First-principles data

rhombohedral PbSi$_{7}$C$_{3}$Ge$_{5}$ in #160 by PET-MAD-S 1.6 (machine-learned potential) => C44 44.75 GPa, isotropic Poisson ratio (VRH) 0.267, longitudinal sound velocity v$_{l}$ (polycrystalline) 5.921 km s⁻¹, polycrystalline transverse sound velocity 3.337 km s⁻¹, θ$_{D}$ from elastic constants 421.2 K
tetragonal Fe$_{4}$RuV$_{5}$ in #123 by PBEsol+SOC => near-Fermi-level density of states (DOS, window half-width ≈ 0.2 eV) 1.288 states/eV per atom, largest atomic spin magnetic moment 1.109 μB, largest absolute orbital contribution to an atom's magnetic moment 0.017 μB